Simulation summary

According to SCAN, TaGe (space group P6<sub>3</sub>/mmc, no. 194) has a V/N of 21.3 A^3/atom.